First-principles data

According to DFT-PBEsol, the (010) face of orthorhombic WMo3 (Immm) (film thickness 6.7 Å) has an electronic density of states near the Fermi level (within about 0.2 eV) of 0.976 states/eV per atom.